Computed values

amorphous In-Ga oxide (In:Ga = 3:1), In atom (bonded to 5 O; 3.98 Å from the defect) at interstitial H (charge +1; as a hydroxyl; nearest metals In at 2.5 Å, In at 2.7 Å, In at 2.9 Å, In at 3.0 Å and In at 3.1 Å) by r²SCAN (remark: not checked against measurements; a learned potential made the glass; without the cell's charged background, about 0.2 eV higher per unit of positive charge; with the core hole its sign may differ) → initial-state In 1s binding-energy shift (relative to its element's mean in the defect-free film) -0.24 eV, initial-state In 1s binding-energy shift (relative to the same atom without the defect) 0.03 eV
a-In-Zn-O (cation ratio In:Zn = 2:1), In atom (bonded to 6 O; 3.75 Å from the defect) at an O vacancy (charge +2; the missing O was bonded to 3 In; nearest metals In at 2.3 Å, In at 2.7 Å, In at 2.8 Å, Zn at 2.9 Å and Zn at 3.0 Å) by r²SCAN (remark: not checked against measurements; a learned potential made the glass; includes a lasting rearrangement of the glass; without the cell's charged background, about 0.2 eV higher per unit of positive charge; with the core hole its sign may differ) → initial-state In 1s binding-energy shift (relative to its element's mean in the defect-free film) -0.20 eV, initial-state In 1s binding-energy shift (relative to the same atom without the defect) 0.14 eV
a-In–Ga–Zn–O with cation ratio In:Ga:Zn = 3:1:1, In atom (bonded to 6 O; to 5 O without the defect; 3.31 Å from the defect) at an O vacancy with one H 3.4 Å away (charge -1; as H on metal; the missing O was bonded to 2 In, 1 Ga and 1 Zn; the metals nearest to the vacant site are In at 1.9 Å, In at 1.9 Å, In at 2.5 Å, Zn at 2.5 Å and Ga at 3.3 Å) by r²SCAN (remark: not checked against measurements; a learned potential made the glass; metals trap two of the electrons, and in HSE06 such forms are almost never as stable as charge +1; without the cell's charged background, about 0.2 eV higher per unit of positive charge; with the core hole its sign may differ) → initial-state In 1s binding-energy shift (relative to its element's mean in the defect-free film) -0.11 eV, initial-state In 1s binding-energy shift (relative to the same atom without the defect) -0.05 eV
amorphous In-Zn oxide (In:Zn = 5:1), In atom (bonded to 5 O; to 6 O without the defect; 3.04 Å from the defect) at interstitial H (charge +1; as a hydroxyl; nearest metals Zn at 2.4 Å, In at 2.6 Å, In at 2.7 Å, In at 2.8 Å and Zn at 2.8 Å) by r²SCAN (remark: not checked against measurements; a learned potential made the glass; without the cell's charged background, about 0.2 eV higher per unit of positive charge; with the core hole its sign may differ) → initial-state In 1s binding-energy shift (relative to its element's mean in the defect-free film) -0.01 eV, initial-state In 1s binding-energy shift (relative to the same atom without the defect) 0.17 eV
a-In-Ga-O (cation ratio In:Ga = 1:1), In atom (bonded to 5 O; to 6 O without the defect; 3.91 Å from the defect) at interstitial H (charge +1; as a hydroxyl; nearest metals In at 2.5 Å, In at 2.6 Å, In at 2.7 Å, Ga at 2.8 Å and Ga at 2.8 Å) by r²SCAN (remark: not checked against measurements; a learned potential made the glass; includes a lasting rearrangement of the glass; without the cell's charged background, about 0.2 eV higher per unit of positive charge; with the core hole its sign may differ) → initial-state In 1s binding-energy shift (relative to its element's mean in the defect-free film) 0.36 eV, initial-state In 1s binding-energy shift (relative to the same atom without the defect) 0.20 eV